Formula, Symmetry, Functional, Remark, Mixing energy relative to Li2ZnCl4 and Li2CdCl4 in the I41/amd structure [meV atom⁻¹]
CdCl8Li4Zn, F-43m, HSE06+D3(BJ), doubtful: it includes the strain energy of another functional's geometry, 4.516